First-principles data

stannite-type SnZnCu2S4
functional: PET-MAD-S 1.6 (machine-learned potential)
G_VRH: 29.05 GPa
polycrystalline Young's modulus (Hill): 76.89 GPa
elastic tensor component C11: 93.57 GPa
elastic tensor component C12: 63.53 GPa
elastic tensor component C13: 60.62 GPa
elastic tensor component C33: 97.47 GPa

AgBa2SbO6 (I4/m)
functional: HSE
G_VRH: 41.54 GPa
polycrystalline Young's modulus (Hill): 110.9 GPa
elastic tensor component C11: 221.6 GPa
elastic tensor component C12: 83.61 GPa
elastic tensor component C13: 77.78 GPa
elastic tensor component C33: 127.2 GPa

Hg2OS (I-42d)
functional: GGA-PBEsol
G_VRH: 9.30 GPa
polycrystalline Young's modulus (Hill): 26.80 GPa
elastic tensor component C11: 80.61 GPa
elastic tensor component C12: 70.47 GPa
elastic tensor component C13: 73.17 GPa
elastic tensor component C33: 85.95 GPa

Hg2CuNa3Ge2S8 (C2)
functional: PET-MAD-S 1.6 (machine-learned potential)
G_VRH: 12.00 GPa
polycrystalline Young's modulus (Hill): 33.09 GPa
highest zone-center phonon frequency of the computed cell: 391.3 cm⁻¹
ΔE_mix vs. I-42m Na2HgGeS4 and I-42m Cu2HgGeS4: 24.54 meV atom⁻¹
Voigt-Reuss-Hill Poisson ratio ν_VRH: 0.379
longitudinal acoustic velocity (polycrystalline average): 3.875 km s⁻¹